## TiHfCa2O6 in I4/m, tetragonal
G0W0+BSE results
exciton binding energy (lowest direct state): 0.760 eV
E_opt (first bright exciton): 4.371 eV
refractive index at λ = 589 nm from the Bethe–Salpeter equation: 2.176

## SnZnAg2STe3 in Cm, monoclinic
PBEsol results
length of lattice vector a: 8.452 Å
cell length b: 8.670 Å
lattice constant c: 7.537 Å
calculated density: 5.896 g cm⁻³
mean nearest-neighbour distance: 2.516 Å
lattice parameter β (conventional cell): 123.8 deg

## oxygen in P42/mnm, tetragonal, 2 GPa
rev-vdW-DF2 results
cell volume per atom: 14.5 Å³/atom

## Pb5SrTe6 in C2/m, monoclinic, +3% biaxial (001) strain at constant perpendicular cell length
r²SCAN results
hole conductivity effective mass (directional harmonic mean): 0.225 m0
E_strain: 16.61 meV atom⁻¹
average in-plane stress (tensile positive): 2.357 GPa

## Cu2BiInSe4 in I-42m
PBEsol results
average electron effective mass: 0.61 m0

## PbZn2O3 in Immm
PBEsol results
average electron effective mass: 0.93 m0

## PbInSb in P63mc, hexagonal
r²SCAN+rVV10 results
density of states N(E) averaged over approximately E_F ± 0.2 eV: 0.354 states/eV per atom

## AlZnDy in P-62m, hexagonal
PBEsol results
total magnetic moment per atom: 1.61 μ_B/atom

## TaLaBa2O6 in C2/m, monoclinic, -1% axial strain in the [100] direction
PBEsol results
remark: doubtful
hole conductivity effective mass (directional harmonic mean): 1.366 m0

## GaTlCa2N2 in P4mm, tetragonal
PBEsol results
formation energy from the elements: -0.64 eV per atom

## ZrAg2Cs2Se4 in C222, orthorhombic, ordered C222 structure with 100% unlike-atom pairs
PBEsol results
calculated E_gap: 1.85 eV

## Cu9NiPt2 in Cmmm, orthorhombic
PBEsol results
density of states N(E) averaged over approximately E_F ± 0.4 eV: 0.591 states/eV per atom

## GaAl4NP4 in Imm2, orthorhombic, +1% axial strain in the [001] direction
PBEsol results
average electron effective mass: 0.19 m0

## CoLaBa2O6 in Fm-3m, cubic, (001)-plane biaxial strain: -1%
GAM results
cell volume per atom: 15.2 Å³/atom

## Cd5S3Se2 in Immm, orthorhombic, +1.5% [001]/[100] shear strain
PET-OMat-S (machine-learned potential) results
E_strain: 0.551 meV atom⁻¹
stress in shear: 0.523 GPa

## Hf3Mo2C3N2 in I4/mmm
N12 results
cell volume per atom: 10.9 Å³/atom

## Rh6Ru2Cr in C2/m, monoclinic, +2.4% biaxial (001) strain at constant perpendicular cell length
r²SCAN results
density of states N(E) averaged over approximately E_F ± 0.2 eV: 1.138 states/eV per atom
average in-plane stress (tensile positive): 14.14 GPa

## GaHg2LiTe4 in I-42m, tetragonal
PBEsol+D3(BJ) results
calculated E_gap: 0.49 eV

## Ga2InB2Sb5 in R3m, rhombohedral
MACE-MPA-0 (machine-learned potential) results
C44: 22.05 GPa
ν (Hill average): 0.318
Vickers hardness (empirical model): 3.384 GPa
polycrystalline longitudinal sound velocity: 3.864 km s⁻¹
polycrystalline transverse sound velocity: 1.997 km s⁻¹
θ_D from the mean sound velocity: 224.3 K

## AuCs2As in Cmcm, orthorhombic
PBEsol+D3(BJ) results
average electron effective mass: 0.43 m0

## MnSrP in P4/nmm, tetragonal
HSE06 results
total magnetic moment per atom: 1.34 μ_B/atom

## Ir3Co in Pm-3m, cubic, (001)-plane biaxial strain: +2.4%
r²SCAN+rVV10 results
cell volume per atom: 13.7 Å³/atom

## MgHfTiO5 in Cmc21, +2.4% biaxial strain in the (001) plane
r²SCAN results
remark: doubtful
E_strain: 15.32 meV atom⁻¹

## GaZnSiN3 in Cc, monoclinic
LDA results
cell volume per atom: 10.5 Å³/atom

## Ni2Fe2Mn3 in R3m, rhombohedral
optPBE-vdW results
calculated E_gap: 0.00 eV

## triiron boride in Pnma, orthorhombic, (010)-plane biaxial strain: -1%
PBEsol results
density of states N(E) averaged over approximately E_F ± 0.4 eV: 1.020 states/eV per atom
spin polarization near the Fermi level: 11.60 %
largest on-site spin moment: 2.023 μB
E_strain: 2.041 meV atom⁻¹
average in-plane stress (tensile positive): -3.687 GPa

## HfAu5 in Cmmm
r²SCAN results
calculated density: 17.84 g cm⁻³
mean nearest-neighbour distance: 2.838 Å
length of lattice vector a: 4.401 Å
cell length b: 12.08 Å
lattice constant c: 4.074 Å
average distance from the Au site to its 12 nearest neighbors: 2.952 Å

## HgMn4O5 in I4/m, tetragonal, FM
HSE06 results
calculated E_gap: 0.00 eV

## ZnPd2MgSr in I-4m2, tetragonal
r²SCAN results
density of states N(E) averaged over approximately E_F ± 0.2 eV: 0.345 states/eV per atom

## CdMgSeTe in R3m, rhombohedral
r²SCAN results
cell volume per atom: 30.8 Å³/atom

## RuMnNb4 in Pmma, orthorhombic
MACE-MPA-0 (machine-learned potential) results
polycrystalline transverse sound velocity: 2.688 km s⁻¹
θ_D from the mean sound velocity: 356.1 K

## Zr2S in P63/mmc, hexagonal
GFN1-xTB (tight binding) results
cell volume per atom: 24.8 Å³/atom